Simulation summary

Formula  Symmetry  Case  Method  Remark  Result
Al7Te10  R32, rhombohedral  (02-21) surface  r²SCAN+rVV10  may be polar  surface energy 0.46 J/m²
LaZn3AlTi3O12  R-3, rhombohedral  -  DFT (r2SCAN)  -  ρ 5.63 g cm⁻³; energy above the convex hull of competing phases 66 meV per atom; cohesive energy E_c 5.85 eV/atom
BiIn2O3F3  P21/c, monoclinic  -  DD-RSH-CAM with spin-orbit coupling  -  calculated electronic band gap 4.59 eV
Li4ScHf2N5  P21/c, monoclinic  -  hybrid DFT (HSE06)  -  calculated E_g (direct) 2.47 eV; calculated fundamental gap including spin–orbit effects 2.43 eV
Y5Ge3C  P63/mcm, hexagonal  -  DFT (r2SCAN)  -  modulus of rigidity 37 GPa; Young's modulus E 97 GPa
Ho3Pt2  P4/mbm, tetragonal  -  DFT (r2SCAN)  -  ρ 12.77 g cm⁻³; electronic DOS g(E_F) 0.488 per eV per atom
Ba4CeMn3(PO4)8  C2/m  (42-1) surface  DFT (r2SCAN)  -  ionization potential (IP) 7.22 eV
Hg2Co2O7  Fd-3m, cubic  -  DFT (r2SCAN)  the magnetic order is undecided  maximum local magnetic moment 0.85 Bohr magnetons; μ_0M_s 0.40 T; modulus of the electron spin polarization P(E_F) 89 %; lowest energy among non-FM spin configurations, referenced to FM 3.2 meV per magnetic atom